Calculated properties

TM run on La2SbSe(11-20) (R-3m), 6.6 Å thick film finished: work function = 3.16 eV
BEEF-vdW run on Zr3In2Al(110) (P4/mmm), 6.5 Å thick film finished: work function = 3.98 eV
r²SCAN run on Ta2Pt4Ni3, (001) surface slab, roughly 8 angstroms thick, using the ordered phase's crystallographic axes, outermost nickel atoms replaced by palladium finished: work function = 4.69 eV
r²SCAN run on NbSn3S8, Zr_Nb defect in a sheet, 1 out of 4 finished: work function = 5.78 eV
r2SCAN+rVV10 run on Ti4WRu3(110) (P4/mmm), 6.5 Å thick film finished: work function = 4.72 eV
HSE run on Nb2BAs(11-20) (P6_3/mmc), 6.7 Å thick film finished: work function = 4.24 eV
GGA-PBEsol run on Ba2FeBiO6(110) (Fm-3m), 11.7 Å thick film (remark: not the ground state) finished: work function = 4.23 eV
r²SCAN run on BaAgF6 (C2/m), (010) surface, 11.5 Å film finished: work function = 7.94 eV
r²SCAN run on ZrTiSi2(100) (Pmn2_1), 5.6 Å thick film finished: work function = 3.89 eV
HISS run on NbW5Mo4(110) (P4/mmm), 8.9 Å thick film finished: work function = 4.90 eV
GGA-PBEsol run on La2Sc(10-10) (R32), 7.1 Å thick film finished: work function = 2.86 eV
HSEsol run on Y5N(11-20) (R-3m), 6.9 Å thick film finished: work function = 3.04 eV
GGA-PBEsol run on FeRh2Ge(100) (I4/mmm), 4.0 Å thick film finished: work function = 4.73 eV
vdW-DF3-opt1 run on MoPd2(100) (Cmcm), 16.4 Å thick film finished: work function = 5.28 eV
TM run on SrMgHfPt2 (I-4m2), (100) surface, 6.5 Å film finished: work function = 3.53 eV
WC run on La3Ag2Zn(110) (P4/mmm), 5.3 Å thick film finished: work function = 1.95 eV